First-principles data

compound, symmetry, system, functional, remark, result
InRuO4, "P21/c, #14", -, r²SCAN, -, ρ_calc 6.61 g/cm3; formation energy with respect to competing phases 5 meV atom⁻¹; atomisation energy per atom 4.71 eV/atom
Sr2IrO5, "Pnma, #62", -, r²SCAN, -, maximum atomic magnetic moment μ_max 1.03 Bohr magnetons; magnetization 0.00 T; E(lowest non-FM order) − E(FM) -53 meV per magnetic atom
MoMnRuIr5, "Amm2, #38", -, r²SCAN, -, ρ_calc 17.87 g/cm3; formation energy with respect to competing phases 41 meV atom⁻¹; atomisation energy per atom 6.62 eV/atom; DOS at E_F 0.64 per eV per atom
GaAlN2, "Pmc21, #26", (010) face, r²SCAN, -, specific surface energy 1.9 J m-2
Au3AsSe4, "I-42m, #121", -, r2SCAN+D4, -, formation energy per atom 0.1 eV/atom
KTlBr4, "Pnma, #62", (001) face, r2SCAN+rVV10, -, ionization energy 7.3 eV
Mn4AlB5O12Te, "I-4, #82", -, r2SCAN+U, -, maximum atomic magnetic moment μ_max 4.10 Bohr magnetons; magnetization 0.00 T; E(lowest non-FM order) − E(FM) -19.4 meV per magnetic atom
Ir2MnSn, "I4/mmm, #139", -, the RPA on formation and cohesion (on r2SCAN's orbitals), from α-Mn and white Sn, ΔE_f^RPA -0.38 eV/atom
ZrNbMn3Si, "P-3m1, #164", -, r²SCAN, -, formation energy per atom -0.3 eV/atom
Ge2O3(TeO3), Cm, -, r²SCAN, -, net magnetic moment μ 0.0 μB/atom
NaMnScO3, R3m, -, r2SCAN+U, -, formation energy per atom -2.8 eV/atom
hexagonal Sc3In, -, -, derived from the RPA on formation and cohesion (on r2SCAN's orbitals), -, RPA formation energy of the compound per In atom -1.06 eV